Calculated properties

r²SCAN gives Hf4Hg4C3 (space group R-3m) an area-weighted mean surface energy from the Wulff construction of 0.87 J m⁻², a percentage of total facet area from the dominant form in the equilibrium morphology of 53 %, a Wulff shape flatness of 2.55, an elongation of the crystal's equilibrium form of 1 and a formation energy of a 5 nm nanoparticle of -0.507 eV atom⁻¹.
HSE predicts that ZnPtV2O8 (space group Pmma) has a calculated bandgap of 2.54 eV.
PET-MAD corrected by r²SCAN, by classical dynamics predicts that KCu4AsS4 (space group P21) (remark: an upper limit) has a logarithm of the copper tracer diffusion coefficient D* (or its upper limit) in the pristine crystal at 600 K of -8.51 log₁₀ of cm²/s and a base-10 logarithm of the copper ion conductivity (or its upper limit) in the pristine crystal at 600 K from molecular dynamics using a DFT-corrected interatomic potential of -3.52 S/cm.
r²SCAN gives the electron-doped H/Si5/H slab (ε = +1.5%, n_s = 1.6×10¹³ cm⁻²) a Stark-effect gap shift ΔE_g of -60 meV.
r²SCAN predicts that LiCuSe (space group P4/nmm) has a density of 5.24 g/cm^3, a formation energy with respect to competing phases of 29 meV atom⁻¹ and an atomization energy per atom of 3.43 eV atom⁻¹.
HSE06+D3 predicts that Na2PbHg3Cl12 (space group P2/m) has a calculated direct gap E_g^dir of 2.64 eV, a density of 4.38 g/cm^3 and a formation energy with respect to competing phases of 55 meV atom⁻¹.
GGA-PBE predicts that CsNi2S2 (space group I4/mmm) has a max. atomic moment of 0.49 μB, a saturation magnetization of 0.15 T, an abs(P(E_F)) of 1 % and a magnetic energy difference ΔE = E_other − E_FM (lowest-energy other order) of 0.0 meV per magnetic atom.
GGA-PBE gives Ni2ZnGe (space group P21) a calculated bandgap of 0.00 eV.
r²SCAN+rVV10 gives KCl3 (space group C2/m) a volume of 27.7 A^3/atom.
VASP (PBE) predicts that In in the Ir matrix at +0.6 GPa and a temperature of 360 °C (remark: positive pressure is hydrostatic tension) has a vacancy–solute binding energy of 0.290 eV, a barrier for the solute jump into a neighboring vacancy of 0.640 eV, a relaxation volume V_rel of the solute atom of 4.96 Å³ and a log₁₀[D_solute/(cm² s⁻¹)] of -29.41.
GGA-PBE gives a (111) slab of cubic Laves phase LaRh2 (another cut) a surface energy γ of 1.49 J m⁻².
r²SCAN predicts that K3GaV2O8 (space group P-3m1) has a density of 3.45 g/cm^3, a formation energy with respect to competing phases of 7 meV atom⁻¹ and an atomization energy per atom of 5.10 eV atom⁻¹.
r²SCAN+rVV10 predicts that a (100) slab of Th3P4-type Zr3N4 has an ionization energy of 3.50 eV.
HSE gives TlCdBr3 (space group Pnma) a calculated bandgap of 3.58 eV.
Our DFT code (LDA, rigid bands) predicts that H|Ge1Si1|F at +1% strain with 6×10¹² holes per cm² has a Stark-effect gap shift ΔE_g of -7 meV.
r²SCAN predicts that a (010) slab of AuZr3N2 (space group Cmcm) has an electron work function of 4.52 eV.
HSE (32% exact exchange) predicts that strained Al18Ga30N48:Sn with ε = +2% has an excess energy over the unstrained binary constituents of 14 meV per cation.
r²SCAN predicts that KSrLaF6 (space group Imm2) has a density of 4.17 g/cm^3, a formation energy with respect to competing phases of 19 meV atom⁻¹ and an atomization energy per atom of 5.39 eV atom⁻¹.
HSE gives LiAc2TaO6 (space group R-3) a calculated bandgap of 5.85 eV.
PBE hop and exchange barriers with kinetic Monte Carlo gives Au on the Pd(100) seed (+2% strain, 0.03 ML/s deposition at 330 K) an atoms exchanged into the seed of 0.1 %.
LDA predicts that CeIr2B2 (space group I4/mmm) has a density of 13.03 g/cm^3 and an electronic density of states at the Fermi level N(E_F) of 1.01 per eV per atom.
Our DFT code (PBEsol) gives GaAs: GaAs with 1 As, 1 Zn and 1 H added, and 2 Ga removed, in charge state −2, structure 554200 an E − E_start of -3.21 eV.
Our DFT code (rVV10) gives Zn ZIF with Br at position 2 and N at 4 and 5 a bulk modulus of 10.5 GPa, a static dielectric constant of 2.32 and a largest included sphere D_i of 10.3 Å.
RPBE against the same structure gives Lu2Pd (space group I4/mmm) (compare: structure) a RPBE energy relative to the lower-energy structure reported for its trial of 66 meV atom⁻¹.